Calculated properties

hydroxylated (111) surface of bixbyite-type Y<sub>2</sub>O<sub>3</sub> with a bridging OH coverage of 3.1 nm⁻², surface Y atom (bonded to 6 O; 1.6 Å below the surface's top heavy atom; one of 13 alike) by HSE06 ΔSCF on r²SCAN+rVV10 geometries (remark: its lab check passed, but had no case like this; its calibration, in a metal, may not carry over; less sure for a transition metal in a compound) -> Y 3d5/2 binding energy (referenced to the vacuum level, calibrated to one measured line) 160.44 eV